First-principles data

With PET-OMat-S (machine-learned potential), we obtain for HfZr3P4 (P-6m2) (P-6m2 order with 15% unlike pairs) a relative energy E_rel (reference: P-3m1 ordering) of 0.170 meV per atom.
Calculations on LiScTe₂ (Pnnm) with GGA-PBEsol yield a relative energy E_rel (reference: P-3m1 ordering) of 34.91 meV per atom.
With GGA-PBEsol, we obtain for Ru₂SiGe (P3m1) a relative energy E_rel (reference: P-3m1 ordering) of 6.806 meV per atom.
Calculations on CoNiV2Sb4 (P312) with GAM (remark: doubtful: it includes the strain energy of another functional's geometry) yield a relative energy E_rel (reference: P-3m1 ordering) of -1.640 meV per atom.
Calculations on ZrTaCSn (P3m1) (P3m1 order with 33% unlike pairs) with r²SCAN (remark: doubtful) yield a relative energy E_rel (reference: P-3m1 ordering) of 4.394 meV per atom.
Calculations on Hf₂Ni₄ZnGa (P312) with OFR2 (remark: doubtful: it includes the strain energy of another functional's geometry) yield a relative energy E_rel (reference: P-3m1 ordering) of -0.156 meV per atom.
Calculations on MnFe (P-6m2) (P-6m2 order with 56% unlike pairs) with RPA@PBEsol (remark: doubtful: it includes the strain energy of another functional's geometry) yield a relative energy E_rel (reference: P-3m1 ordering) of 6.838 meV per atom.
With GGA-PBEsol, we obtain for AlGaN₂ (P3m1) a relative energy E_rel (reference: P-3m1 ordering) of 2.947 meV per atom.
With PBEsol+D3, we obtain for Ag2InGaO4 (P312) (remark: doubtful: it includes the strain energy of another functional's geometry) a relative energy E_rel (reference: P-3m1 ordering) of -28.47 meV per atom.
Calculations on Zr₃TaC₂ (C2/m) with OFR2 (remark: doubtful: the cells may differ in a second way, such as a distortion that only some of them made, so their differences needn't come from the stated change) yield a relative energy E_rel (reference: P-3m1 ordering) of -16.15 meV per atom.